Computed values

PBEsol gives Mg-site Ag in RhZrMg (P4/nmm, tetragonal) (1 in 18) a near-Fermi-level density of states (DOS, window half-width ≈ 0.4 eV) of 0.614 states/eV per atom.
BEEF-vdW gives K substituting for Bi (site 2 of 2) in rhombohedral BaBiO3 (R-3) (1 in 8) a substitution energy of 1.21 eV.
PET-OMat-S (machine-learned potential) gives Au2Zr5HfN2 (I4/mmm, tetragonal) (remark: doubtful: the cell and its end members may not have kept one structure) a mixing energy relative to Hf3AuN and Zr3AuN in the Pm-3m structure of -2.095 meV atom⁻¹.
HSE06 predicts that the (010) facet of NiV5 (Cmmm, orthorhombic) (6.0 Å film) (remark: doubtful: it includes the strain energy of another functional's geometry) has a surface energy per unit area of 3.30 J m-2.
r²SCAN predicts that In-site Ga in damiaoite (In2Pt) (2.5% Ga) has a cell parameter a of 6.394 Å, an average distance from the dopant site to its 4 nearest neighbors of 2.652 Å and a change in cell volume per atom of -0.450 %.
PBEsol predicts that the (010) facet of Al4Co2Ru3Ta (Amm2, orthorhombic) (4.2 Å film) has a work function of 4.70 eV.
r2SCAN+rVV10 predicts that a sheet of Pt3TiTeSe7 (Cm) (2 layers) has an energy of cleavage of 0.34 J m-2.
optB86b-vdW predicts that Si-site Bi in Ni6SiSb (P4/mmm, tetragonal) (1 in 4) has a near-Fermi-level density of states (DOS, window half-width ≈ 0.4 eV) of 0.678 states/eV per atom.
PBEsol predicts that a neutral Si-site vacancy in Sr5Si2As (I4/mcm, tetragonal) (32-atom cell, from the pure elements) (remark: doubtful: it relaxed to a cell whose proportions differ from the given one's by over 8%) has an E_f of 2.07 eV.
EAM (force field) gives AuAg8 (I4/mmm) a volume of 17.0 Å3/atom.
r²SCAN gives a (110) slab of iron disilicide (about 8 Å thick, with Mn for the outermost Fe) a net magnetization of 0.72 μB per atom.
r2SCAN+rVV10 gives Hg-site Au in stannite HgCu2SiTe4 (I-42m, tetragonal) (1 in 5) a theoretical widest gap in the density of states around EF of 0.300 eV and a theoretical HOMO-LUMO gap of 0.000 eV.